At the r2SCAN level, PtIn6Ga2O8 [Fm-3m] shows a Fröhlich effective mass for holes of 7.1 mₑ and a Fröhlich effective mass for electrons of 0.13 mₑ.